DFT results

Crystal, Case, Theory, Remark, Weakening of adsorption relative to the clean surface (positive if weaker) [eV]
RhH(PF3)4 adsorbed on Rh(111) precovered with 7.6 H per nm², 1.57 nm² cell, rev-vdW-DF2, this method missed its lab check on clean surfaces; it binds differently on the clean surface, -0.26
Ir(C2H4)2Cp adsorbed on Ir(111) precovered with 1.9 (Cp) per nm², slab cell with a surface area of 1.61 nm², RPBE//rev-vdW-DF2, the same calculation in rev-vdW-DF2 missed its lab check on clean surfaces; the layer has a lower arrangement that the search missed; it binds differently on the clean surface, 0.10
"SiH3Cl on N(CH3)2-covered, Si-terminated NbSi2(10-12) (N(CH3)2 coverage 3.9 nm⁻²)", slab cell with a surface area of 1.53 nm², r2SCAN+rVV10//rev-vdW-DF2, the same calculation in rev-vdW-DF2 missed its lab check on clean surfaces; an adsorbed state may be short-lived; it binds differently on the clean surface, 0.69
AlCl3 on Al/Rh-terminated RhAl(110) with 5.9 preadsorbed Cl atoms/nm², slab cell with a surface area of 1.01 nm², RPBE//rev-vdW-DF2, the same calculation in rev-vdW-DF2 missed its lab check on clean surfaces; an adsorbed state may be short-lived; it may split as it lands, 1.46
CH2CH2OH(ads) on Ru(0001) precovered with cyclopentadienyl (Cp) groups at 1.9 per nm², slab cell with a surface area of 1.59 nm², optB88-vdW//rev-vdW-DF2, the same calculation in rev-vdW-DF2 missed its lab check on clean surfaces; the clean surface's cell may differ in width, 0.14
SiHCl2* on (CH3)3CN-precovered Si-terminated t-MoSi2(112) (2.4 (CH3)3CN per nm²), slab cell with a surface area of 1.65 nm², r2SCAN+rVV10//rev-vdW-DF2, "the same calculation in rev-vdW-DF2 missed its lab check on clean surfaces; the layer rearranges into a higher form than its reference, and a lower one may exist; an adsorbed state may be short-lived; the clean surface's cell may differ in width", 0.46
adsorbed SiH3SiH2SiH2 on Si-terminated TaSi2(10-12) carrying 7.9 pre-adsorbed Br per nm², slab cell with a surface area of 1.53 nm², optB88-vdW//rev-vdW-DF2, "the same calculation in rev-vdW-DF2 missed its lab check on clean surfaces; the surface itself rearranges; the layer rearranges into a higher form than its reference, and a lower one may exist; an adsorbed state may be short-lived; the layer has a lower arrangement that the search missed; may include a further rebuilding of the surface", 1.30
adsorbed SiH3N(CH3)2 on Me-amd-precovered (3.2 nm⁻²) Co/Si-terminated CoSi(100), "1.56 nm² cell, Me-amd: N,N'-dimethylacetamidinate", optB88-vdW//rev-vdW-DF2, the same calculation in rev-vdW-DF2 missed its lab check on clean surfaces; it may split as it lands; an adsorbed state may be short-lived; the layer has a lower arrangement that the search missed; the clean surface's cell may differ in width, 1.45
"adsorbed SiH2CH3 on tetragonal WSi2(112) (Si termination, 8.0 Cl/nm² preadsorbed)", slab cell with a surface area of 1.24 nm², rev-vdW-DF2, "this method missed its lab check on clean surfaces; the surface itself rearranges; the layer rearranges into a higher form than its reference, and a lower one may exist; an adsorbed state may be short-lived; the layer has a lower arrangement that the search missed; may include a further rebuilding of the surface", 0.72
atomic Cl adsorbed on Ni/Si-terminated NiSi(111) precovered with 1.9 dmap per nm², "1.54 nm² cell, dmap: 1-dimethylamino-2-propoxide", rev-vdW-DF2, this method missed its lab check on clean surfaces; the layer has a lower arrangement that the search missed; the clean surface's cell may differ in width, -0.01
adsorbed Al(C2H5)3 on Me-amd-precovered (2.5 nm⁻²) Al/Sc-terminated Al3Sc(111), "2.03 nm² cell, Me-amd: N,N'-dimethylacetamidinate", RPBE//rev-vdW-DF2, "the same calculation in rev-vdW-DF2 missed its lab check on clean surfaces; the layer rearranges into a higher form than its reference, and a lower one may exist; the clean surface's cell may differ in width", 1.06
IrCl(CO)3 adsorbed on Si-terminated IrSi(011) (axes b < a < c) precovered with 3.8 N(CH3)2 per nm², slab cell with a surface area of 1.57 nm², optB88-vdW//rev-vdW-DF2, the same calculation in rev-vdW-DF2 missed its lab check on clean surfaces; it may split as it lands; an adsorbed state may be short-lived; it binds differently on the clean surface, 0.62
Ni(cyclo[CCHCHCHCH])(NO) adsorbed on Ni-terminated δ-Ni2Si(100) (axes b < a < c) precovered with 15.3 Si per nm², slab cell with a surface area of 1.05 nm², optB88-vdW//rev-vdW-DF2, "the same calculation in rev-vdW-DF2 missed its lab check on clean surfaces; the surface itself rearranges; an adsorbed state may be short-lived; an adsorbate's ring lies on the surface, and has nearly left its metal; it binds differently on the clean surface", -1.01
SiH3N(CH3)2 adsorbed on Si-terminated CoSi2(111) precovered with 9.0 Cl per nm², 1.12 nm² cell, r2SCAN+rVV10//rev-vdW-DF2, the same calculation in rev-vdW-DF2 missed its lab check on clean surfaces; the surface itself rearranges; may include a further rebuilding of the surface; it binds differently on the clean surface, 0.73
adsorbed SiCl on Si-terminated Mo3Si(110) carrying 11.8 pre-adsorbed O per nm², slab cell with a surface area of 1.35 nm², r2SCAN+rVV10//rev-vdW-DF2, "the same calculation in rev-vdW-DF2 missed its lab check on clean surfaces; the surface itself rearranges; the layer rearranges into a higher form than its reference, and a lower one may exist; an adsorbed state may be short-lived; the layer has a lower arrangement that the search missed; the clean surface was searched harder than the layer", 0.61
CH2(ad) on a Mo(110) slab preloaded with 2.3 C5H4Et groups per nm², slab cell with a surface area of 1.75 nm², optB88-vdW//rev-vdW-DF2, the same calculation in rev-vdW-DF2 missed its lab check on clean surfaces; the clean surface's cell may differ in width, 0.07
Al(CH3)3 adsorbed on Al-terminated θ-CuAl2(001) precovered with 1.1 iPr-amd per nm², "1.83 nm² cell, iPr-amd: N,N'-diisopropylacetamidinate", r2SCAN+rVV10//rev-vdW-DF2, the same calculation in rev-vdW-DF2 missed its lab check on clean surfaces; the clean surface's cell may differ in width, -0.01
"Ti(CH3)Cl3 on CH3CH(CH2)CH3-covered, Al-terminated Al3Ti(110) (CH3CH(CH2)CH3 coverage 3.6 nm⁻²)", slab cell with a surface area of 1.4 nm², optB88-vdW//rev-vdW-DF2, the same calculation in rev-vdW-DF2 missed its lab check on clean surfaces; it binds differently on the clean surface, 1.48
Al(CH3)2Cl adsorbed on Al-terminated γ-TiAl(110) precovered with 4.4 N(CH3)2 per nm², slab cell with a surface area of 1.37 nm², optB88-vdW//rev-vdW-DF2, the same calculation in rev-vdW-DF2 missed its lab check on clean surfaces; it binds differently on the clean surface, 0.63
SiH3N(CH3)2 adsorbed on Ru/Si-terminated CsCl-type RuSi(110) precovered with 12.3 O per nm², slab cell with a surface area of 0.97 nm², optB88-vdW//rev-vdW-DF2, the same calculation in rev-vdW-DF2 missed its lab check on clean surfaces; the surface itself rearranges; the layer rearranges into a lower form than its reference; an adsorbed state may be short-lived; it may split as it lands; the search may have missed a lower arrangement of the layer; may include a further rebuilding of the surface; it binds differently on the clean surface, 1.34
Ni(dmap)2 adsorbed on Al/Ni-terminated NiAl(110) precovered with 7.3 CH3 per nm², "1.64 nm² cell, dmap: 1-dimethylamino-2-propoxide", RPBE//rev-vdW-DF2, the same calculation in rev-vdW-DF2 missed its lab check on clean surfaces; it binds differently on the clean surface, 0.66
RhCl(CO)2 adsorbed on Si-terminated MnP-type RhSi(011) (axes b < a < c) precovered with 7.6 CH3 per nm², slab cell with a surface area of 1.58 nm², RPBE//rev-vdW-DF2, "the same calculation in rev-vdW-DF2 missed its lab check on clean surfaces; the surface itself rearranges; the layer rearranges into a higher form than its reference, and a lower one may exist; it may split as it lands; the search may have missed a lower arrangement of the layer", 2.55